Cu2HgGeTe4 in Ama2, no. 40 was studied in hybrid DFT (HSE06) (remark: doubtful: it includes the strain energy of another functional's geometry), where its total energy with respect to the I-42m-ordered phase equals 83.14 meV per atom.

Cu2MgCl4 in Aem2 was studied in DFT-PBEsol, where its total energy with respect to the I-42m-ordered phase equals 20.71 meV per atom.

Within r2SCANh, In4PAsSb2 in Aem2 (remark: doubtful: it includes the strain energy of another functional's geometry) is found to have a total energy with respect to the I-42m-ordered phase of -15.66 meV per atom.

NaLi2MoO4 in P-42c, no. 112 was studied in LAK (remark: doubtful: it includes the strain energy of another functional's geometry), where its total energy with respect to the I-42m-ordered phase equals 24.15 meV per atom.

Zn2CuGaSe4 in Pmm2, no. 25 was studied in DFT-PBEsol, where its total energy with respect to the I-42m-ordered phase equals 35.57 meV per atom.

Within hybrid DFT (HSE06), Li2HgBr4 in Ama2 is found to have a total energy with respect to the I-42m-ordered phase of 16.38 meV per atom.

Within DFT (r2SCAN), NaZn2AlSe4 in Ama2, no. 40 (remark: doubtful: it includes the strain energy of another functional's geometry) is found to have a total energy with respect to the I-42m-ordered phase of 57.06 meV per atom.

Within r2SCAN+D3(BJ), BeCu2SiS4 in Aem2, no. 39 is found to have a total energy with respect to the I-42m-ordered phase of -19.18 meV per atom.